Task: estimate the HSE06 result for Mn on Y's site in cubic Y2O3 (Ia-3) (on the Y site with 6 O neighbours at a mean 2.28 Å, net spin 4 μB at charge +2 and 3 μB at charge +1) (remark: the same atoms are lower as another defect; the host also self-traps holes; from an extrapolated curve; such barriers missed their lab check, and real ones can be far lower).
Answer: hole capture barrier from Marcus theory (initial charge state +1) 0.21 eV

Q: What does HISS give for Mg on Ti's site in rutile TiO2 (P42/mnm) (net spin 1 μB at charge -1 and 0 μB at charge -2) (remark: one charge is never the lowest (negative U); depends on the cell's size; from an extrapolated curve; such barriers missed their lab check, and real ones can be far lower)?
A: The non-radiative electron-capture barrier by Marcus theory, starting from charge state -1 is 0.40 eV.

Task: estimate the HSE06 result for a C vacancy adjacent to a S-for-C substitution ($\mathrm{V_{C}}$–$\mathrm{S_{C}}$) in 4H-SiC (hk configuration on C sites, total magnetic moment 1 μ_B for q = +3 and 0 μ_B for q = +2) (remark: the pair isn't bound at some charges; such barriers missed their lab check, and real ones can be far lower).
Answer: non-radiative electron-capture barrier by Marcus theory, starting from charge state +3 1.72 eV, classical hole-capture energy barrier from the crossing of the configuration-coordinate curves, initial charge +2 0.00 eV and hole capture barrier from Marcus theory (initial charge state +2) 0.00 eV

Q: What does HSE06 give for a C-for-Si substitution adjacent to a B-for-Si substitution ($\mathrm{C_{Si}}$–$\mathrm{B_{Si}}$) in β-Si$_3$N$_4$ (total magnetization (μB): 1 for q = 0, 0 for q = -1, metastable minimum for q = -1) (remark: the pair isn't bound at some charges; such barriers missed their lab check, and real ones can be far lower)?
A: The hole capture barrier from Marcus theory (initial charge state -1) is 0.15 eV.

Task: estimate the r2SCAN result for a N-for-O substitution ($\mathrm{N_{O}}$) in ordered Hf$_{0.5}$Zr$_{0.5}$O$_2$ (Pc) (O site, 2 Hf + 2 Zr neighbours at a mean 2.19 Å, net moment 1 μB at charge +4 and 0 μB at charge +3) (remark: it has rearranged away from the named sites; one charge is never the lowest (negative U); from an extrapolated curve; such barriers missed their lab check, and real ones can be far lower).
Answer: non-radiative electron-capture barrier by Marcus theory, starting from charge state +4 1.74 eV

Q: What does HISS give for Ta on Al's site in wurtzite AlN (P63mc) (net spin 0 μB at charge +2 and 1 μB at charge +1) (remark: such barriers missed their lab check, and real ones can be far lower)?
A: The non-radiative electron-capture barrier by Marcus theory, starting from charge state +2 is 1.07 eV and the hole capture barrier from Marcus theory (initial charge state +1) is 2.21 eV.

Task: estimate the HSE06 result for an Ir-for-Zr substitution ($\mathrm{Ir_{Zr}}$) in m-ZrO$_2$ (net magnetization 2 μB (q = +1), 1 μB (q = 0)) (remark: the spin is unsure; the host also self-traps holes; such barriers missed their lab check, and real ones can be far lower).
Answer: hole capture barrier from Marcus theory (initial charge state 0) 0.24 eV

Q: What does r2SCAN give for a Cr-for-B substitution ($\mathrm{Cr_{B}}$) in zinc-blende BN (net magnetization 3 μB (q = 0), 4 μB (q = -1)) (remark: the carrier changes its orbital on the way; such barriers missed their lab check, and real ones can be far lower)?
A: The non-radiative electron-capture barrier by Marcus theory, starting from charge state 0 is 0.17 eV.

Q: What does DD-r2SCAN give for Sn on Ga's site next to a vacancy of In in InGaZnO4 (P2/m) (with its cations ordered, on the In site with 6 O neighbours at a mean 2.19 Å, net spin 2 μB at charge +2 and 1 μB at charge +1) (remark: the same atoms are lower as another defect; such barriers missed their lab check, and real ones can be far lower)?
A: The non-radiative electron-capture barrier by Marcus theory, starting from charge state +2 is 0.50 eV and the hole capture barrier from Marcus theory (initial charge state +1) is 0.00 eV.

Task: estimate the HISS result for a Sb-for-Zn substitution ($\mathrm{Sb_{Zn}}$) in cubic ZnTe (net magnetization 1 μB (q = 0), 0 μB (q = -1)) (remark: one vibration describes it poorly; other motions may carry the capture; such barriers missed their lab check, and real ones can be far lower).
Answer: non-radiative electron-capture barrier by Marcus theory, starting from charge state 0 0.01 eV and hole capture barrier from Marcus theory (initial charge state -1) 0.54 eV

Q: What does HISS give for an As vacancy adjacent to a S-for-As substitution ($\mathrm{V_{As}}$–$\mathrm{S_{As}}$) in zinc-blende GaAs (F$\bar{4}$3m) (net magnetization 1 μB (q = +1), 0 μB (q = 0)) (remark: one charge is never the lowest (negative U); other motions may carry the capture; one vibration describes it poorly; from an extrapolated curve; such barriers missed their lab check, and real ones can be far lower)?
A: The non-radiative electron-capture barrier by Marcus theory, starting from charge state +1 is 0.15 eV.

Task: estimate the DD-r2SCAN result for a Cr-for-La substitution ($\mathrm{Cr_{La}}$) in hexagonal La$_2$O$_3$ (net magnetization 3 μB (q = 0), 4 μB (q = -1)) (remark: one vibration describes it poorly; the host also self-traps holes; such barriers missed their lab check, and real ones can be far lower).
Answer: hole capture barrier from Marcus theory (initial charge state -1) 0.32 eV

Q: What does HISS give for Zn on Al's site in alpha-Al2O3 (R-3c) (net spin 2 μB at charge +1 and 1 μB at charge 0) (remark: such barriers missed their lab check, and real ones can be far lower)?
A: The hole capture barrier from Marcus theory (initial charge state 0) is 0.02 eV.

Task: estimate the HISS result for a Li interstitial adjacent to a C-for-O substitution ($\mathrm{Li_{i}}$–$\mathrm{C_{O}}$) in alpha-quartz SiO$_2$ (total magnetization (μB): 2 for q = +1, 1 for q = 0, metastable minimum for q = 0) (remark: the pair isn't bound at some charges; such barriers missed their lab check, and real ones can be far lower).
Answer: non-radiative electron-capture barrier by Marcus theory, starting from charge state +1 2.03 eV, classical hole-capture energy barrier from the crossing of the configuration-coordinate curves, initial charge 0 1.85 eV and hole capture barrier from Marcus theory (initial charge state 0) 1.46 eV

Task: estimate the HISS result for C on Si's site next to C on Si's site in diamond cubic Si (Fd-3m) (net spin 0 μB at charge 0 and 1 μB at charge -1) (remark: the spin is unsure; may be a broken-symmetry spin state; the pair isn't bound at some charges; such barriers missed their lab check, and real ones can be far lower).
Answer: hole capture barrier from Marcus theory (initial charge state -1) 0.76 eV

Task: estimate the HISS result for a vacancy of S in 2H-WS2 (P63/mmc) (net spin 0 μB at charge 0 and 1 μB at charge -1) (remark: such barriers missed their lab check, and real ones can be far lower).
Answer: non-radiative electron-capture barrier by Marcus theory, starting from charge state 0 0.58 eV and hole capture barrier from Marcus theory (initial charge state -1) 1.94 eV

Q: What does HISS give for a P-for-O substitution ($\mathrm{P_{O}}$) in monoclinic Ga$_2$O$_3$ (on the O site with 4 Ga neighbours at a mean 2.01 Å, and after taking an electron on the O site with 3 Ga neighbours at a mean 1.87 Å, net spin 0 μB at charge +7 and 1 μB at charge +6) (remark: it has rearranged away from the named sites; the same atoms are lower as another defect; one charge is never the lowest (negative U); an unsure charge correction; one vibration describes it poorly; the host also self-traps holes; from an extrapolated curve; such barriers missed their lab check, and real ones can be far lower)?
A: The hole capture barrier from Marcus theory (initial charge state +6) is 0.02 eV.

Q: What does DD-r2SCAN give for a vacancy of Se in zinc-blende ZnSe (F-43m) (net spin 1 μB at charge +1 and 0 μB at charge 0) (remark: one charge is never the lowest (negative U); one vibration describes it poorly; from an extrapolated curve; such barriers missed their lab check, and real ones can be far lower)?
A: The non-radiative electron-capture barrier by Marcus theory, starting from charge state +1 is 0.02 eV, the classical hole-capture energy barrier from the crossing of the configuration-coordinate curves, initial charge 0 is 0.01 eV and the hole capture barrier from Marcus theory (initial charge state 0) is 0.00 eV.

Task: estimate the DD-r2SCAN result for an As-for-O substitution ($\mathrm{As_{O}}$) in bixbyite In$_2$O$_3$ (total magnetization (μB): 0 for q = +3, 1 for q = +2, metastable minimum for q = +3) (remark: it has rearranged away from the named sites; a lower electronic state was found; one charge is never the lowest (negative U); one vibration describes it poorly; the host also self-traps holes; from an extrapolated curve; such barriers missed their lab check, and real ones can be far lower).
Answer: hole capture barrier from Marcus theory (initial charge state +2) 0.01 eV

Task: estimate the HISS result for a Re-for-Ga substitution ($\mathrm{Re_{Ga}}$) in zinc-blende GaP (F$\bar{4}$3m) (net magnetization 0 μB (q = 0), 1 μB (q = -1)) (remark: such barriers missed their lab check, and real ones can be far lower).
Answer: non-radiative electron-capture barrier by Marcus theory, starting from charge state 0 0.15 eV

Task: estimate the r2SCAN result for a Si vacancy adjacent to a P-for-Si substitution ($\mathrm{V_{Si}}$–$\mathrm{P_{Si}}$) in zinc-blende Si$_{0.5}$Ge$_{0.5}$ (atomically ordered alloy, net magnetization 1 μB/cell (q = -2), 0 μB/cell (q = -3)) (remark: the same atoms are lower as another defect; one charge would lose its carrier to a band; such barriers missed their lab check, and real ones can be far lower).
Answer: non-radiative electron-capture barrier by Marcus theory, starting from charge state -2 0.10 eV and hole capture barrier from Marcus theory (initial charge state -3) 1.65 eV

Q: What does HSE06 give for N on O's site next to a vacancy of Zn in wurtzite ZnO (P63mc) (net spin 2 μB at charge +1 and 1 μB at charge 0, in a metastable form at charge +1) (remark: one charge is never the lowest (negative U); from an extrapolated curve; such barriers missed their lab check, and real ones can be far lower)?
A: The non-radiative electron-capture barrier by Marcus theory, starting from charge state +1 is 0.10 eV, the classical hole-capture energy barrier from the crossing of the configuration-coordinate curves, initial charge 0 is 0.10 eV and the hole capture barrier from Marcus theory (initial charge state 0) is 0.05 eV.